copper aluminum chromium sulfide CuAlCr4S8 (F-43m), -0.5% biaxial strain in the (111) plane by PBE → V/N 17.5 Å³/atom
sodium scandium iron oxide NaSc2FeO6 (R-3), on the lattice of NaLa2FeO6 by LDA → max. atomic spin moment ms 2.289 Bohr magnetons